Computed values

Compound, Symmetry, System, Functional, Remark, Enthalpy of formation [eV atom⁻¹]
Cd3 Pb1 Te4, "Pm-3m, No. 221", -, GGA-PBEsol, -, -0.3
Nb1 S4 Se2 Sn2, "P3m1, No. 156", -, vdW-DF2, doubtful: it includes the strain energy of another functional's geometry, -0.3
Ba1 Pb1 Rh1 Sr1, "R3m, No. 160", -, PET-OMat-S (machine-learned potential), -, -0.3
C10H6Al2F4N4, C2/m, -, mBEEF, doubtful: it includes the strain energy of another functional's geometry, -0.6
Pt1 Sr2, "R-3m, No. 166", -, SevenNet-l3i5 (machine-learned potential), -, -0.6
Cs2 Ge2 Pb1 Te4, "C2/m, No. 12", -, BEEF-vdW, doubtful: it includes the strain energy of another functional's geometry, -0.5
Hf1 Ir8 Mg3, "P3m1, No. 156", -, GGA-PBEsol, -, -0.4
Ba1 Fe1 Mn1 O8 P2, "R3, No. 146", -, r²SCAN, not the ground state; doubtful: two programs disagree under PBEsol, -2.5
Fe8 Zn1 Zr3, "R3m, No. 160", spins ferromagnetic, GGA-PBEsol, -, -0.3
Ga8In4AsPSb10, Cm, -, GGA-PBEsol, -, -0.1
In1 K1 Te1, "Cmcm, No. 63", -, r²SCAN, -, -0.8
Fe5 Ni6 Pd1, "Immm, No. 71", -, GGA-PBEsol, -, 0.0